DFT results

crystal; symmetry; system; theory; remark; result
wurtzite aluminium nitride; -; Si–Ge complex (Si_{Al}–Ge_{Al}), global-minimum configuration found for each charge state; DD-r²SCAN; not checked against measurements; "lowest principal elastic dipole moment at charge 0 (positive sign: defect expands the lattice) 0.3 eV; intermediate principal elastic dipole component, charge 0 (sign convention: positive = expansive) 1.0 eV; elastic dipole tensor, max. principal value (q = 0, > 0 for expansion) 16.6 eV"
theta-aluminum(III) oxide; -; interstitial As atom (As_{i}), at the lowest point of the migration energy curve; PBEsol; "a rival form or path lies close; not checked against measurements"; "P_min (q = -1, EF at VBM), lowest principal value of the elastic dipole tensor Pij (P > 0 for expansion) 27.7 eV; intermediate principal value of the elastic dipole tensor (positive = expansive) for charge state -1, Fermi level at the VBM 30.6 eV; most positive principal value of the elastic dipole tensor for charge state -1, Fermi level pinned at the VBM (positive for an expansive defect) 40.6 eV"
4H-carborundum; -; interstitial Sb atom (Sb_{i}), at the lowest point of the migration energy curve; PBEsol; "a rival form or path lies close; not checked against measurements"; "P_min (q = +3, EF at VBM), lowest principal value of the elastic dipole tensor Pij (P > 0 for expansion) 25.5 eV; intermediate principal value of the elastic dipole tensor (positive = expansive) for charge state +3, Fermi level at the VBM 30.8 eV; most positive principal value of the elastic dipole tensor for charge state +3, Fermi level pinned at the VBM (positive for an expansive defect) 31.7 eV"
monoclinic HfO2; P21/c; interstitial Au, in the lowest form on its migration path; r2SCAN; "a rival form or path lies close; not checked against measurements"; "P_min (q = +3, EF at VBM), lowest principal value of the elastic dipole tensor Pij (P > 0 for expansion) 11.2 eV; intermediate principal value of the elastic dipole tensor (positive = expansive) for charge state +3, Fermi level at the VBM 20.1 eV; most positive principal value of the elastic dipole tensor for charge state +3, Fermi level pinned at the VBM (positive for an expansive defect) 24.1 eV"
diamond cubic elemental silicon; -; O–vacancy complex (O_{i}–Vac_{Si}), global-minimum configuration found for each charge state; HSE06; -; "P_min (q = +1, EF at VBM), lowest principal value of the elastic dipole tensor Pij (P > 0 for expansion) -11.5 eV; intermediate principal value of the elastic dipole tensor (positive = expansive) for charge state +1, Fermi level at the VBM -0.3 eV; most positive principal value of the elastic dipole tensor for charge state +1, Fermi level pinned at the VBM (positive for an expansive defect) 3.5 eV"